DFT results

formula & symmetry & case & method & remark & result \\
\hline
rutile cell of 12 TiO₂ formula units with 1 Ti replaced with Mg and 1 O atom removed & - & most favorable arrangement found, cell and ions relaxed, space group Pm, axes referred to ideal rutile, a ≤ b & DFT (PBEsol) & not checked against measurements; undoped rutile TiO2 comes out much too soft; includes local shifts around the defects & mean Ti polar displacement along the a axis 0.000 Å; mean Ti polar displacement ⟨ub⟩ 0.000 Å; average Ti polar off-centering along c 0.088 Å \\
free pair of neutral hydrogen and nickel atoms & - & zero of energy at infinitely separated atoms, lowest electronic state obtained & scalar-relativistic MP2 & not checked against measurements & potential energy of interaction with the atoms 0.05 Å apart 5569.5 eV; potential energy of interaction with the atoms 0.07 Å apart 3513.3 eV; potential energy of interaction with the atoms 0.1 Å apart 2072.9 eV; potential energy of interaction with the atoms 0.125 Å apart 1458.5 eV; potential energy of interaction with the atoms 0.15 Å apart 1077.1 eV; potential energy of interaction with the atoms 0.2 Å apart 635.8 eV \\
monolayer WSe₂ & - & recoil ejection of Se from the surface, kick 25° from the outward normal at a random open azimuth to the Se atom, which has 3 Se-W bonds to the surface and is outermost, 1.51 nm² cell at 0 K, one trajectory after a recoil of 6.472 eV & r2SCAN molecular dynamics & - & normal kinetic energy of the Se atom at 244.56 fs 0.35 eV \\
gas-phase dissociative ionization e⁻ + tBuSH → CH3C(CH2)(CH3)SH + H⁺ + 2 e⁻ & - & parent molecule: tert-butanethiol & CCSD(T)//ωB97X-D3(BJ) & not checked against measurements & thermochemical threshold at 0 K 17.88 eV \\
gas-phase dissociative electron attachment e⁻ + Zn(OH)(hfac) → Zn(OH)⁻ + hfac & - & hfac: hexafluoroacetylacetonato & ωB97M-V//ωB97X-D3(BJ) & not checked against measurements & thermochemical threshold at 0 K 2.70 eV \\
W solute at the Ir Σ5(210)[001] STGB (fcc) & - & solute in place of Ir, solute density per area 6.05 nm⁻² & PBEsol with spin–orbit coupling + Landauer transport & the same calculation in r2SCAN missed its lab check on pure metals' clean boundaries; may not be converged & ΔRA relative to the clean boundary 0.574 fΩ m²; RA product 1.07 fΩ m²; mean electron reflectivity 67.7 %; Landauer G/A 0.6323 ×10¹⁵ S/m² \\
hydroxylated β-Ga2O3(010), with 5.8 terminal OH and 5.8 bridging OH per nm², after replacing 8.7 OH per nm² by Br & - & reaction OH(surface) + 1/2 Br2(g) → Br(surface) + 1/2 O2(g) + 1/2 H2(g), 1.37 nm² cell & r2SCAN+rVV10 & not checked against measurements; a rebuilt layer, which a real surface needn't reach & average ΔE of reaction over the coverage range from zero to the present coverage 1.75 eV \\
gas-phase reaction [AlMe2(OiPr)]2 → 2 AlMe2(OiPr) & - & - & a collision-limit estimate on r2SCAN-D4//PBE0-D3(BJ) & not checked against measurements & upper bound on log10(k∞/s⁻¹) at 200 °C -7.0; upper bound on log10(k∞/s⁻¹) at 300 °C -2.2; upper bound on log10(k∞/s⁻¹) at 400 °C 1.1 \\
beta-Si₃N₄ & P6₃/m, hexagonal & Zn incorporated on the Si sublattice, charge -1, spin 1/2, about Cs symmetry, nucleus: N with 3 Si at 1.72 to 1.74 Å, 2.77 Å from the atom with the most spin, mean of 2 alike & PBEsol on HSE06 geometries & - & isotropic ¹⁴N hfcc 0.40 MHz; dipolar hyperfine coupling T of ¹⁴N (A∥ = A_iso + 2T) 1.30 MHz; ¹⁴N quadrupole coupling constant e²qQ/h -2.13 MHz; net spin within the atom's Voronoi cell 0.021 electrons \\
gas-phase reaction Ta(iBu)Cl4 → TaHCl4 + Me2C=CH2 & - & - & PBE0-D3(BJ) & - & magnitude of the imaginary frequency at the transition state 305 cm-1; C···H separation in the TS structure for the bond undergoing scission 1.758 Å; Ta···C separation in the TS structure for the bond undergoing scission 2.385 Å; interatomic distance between tantalum and hydrogen in the transition state, for the bond that forms 1.793 Å \\
polar orthorhombic HfO₂ (space group Pca2_1) with 12.5% of the cations replaced by Lu and 12.5% by Nb & - & 0 GPa, Hf₂₄Lu₄Nb₄O₆₄ quasirandom supercell, single configuration, single domain, 1-axis on the long axis, 3-axis on the polarization vector as defined from cubic fluorite & hybrid DFT (HSE06) & not checked against measurements & piezoelectric modulus d33 -1.8 pm/V; piezoelectric modulus d31 -7.3 pm/V; piezoelectric modulus d32 -1.8 pm/V; piezoelectric modulus d15 -5.3 pm/V; piezoelectric modulus d24 7.0 pm/V; d33,f (clamped film, along c) -3.87 pm/V \\
gaseous PbH & - & name: lead monohydride & B2GP-PLYP-D3(BJ)//ωB97X-D3(BJ) & not checked against measurements & VIE 7.23 eV; adiabatic IE 7.23 eV; EA_v 0.78 eV; AEA 0.80 eV; anion VDE 0.80 eV \\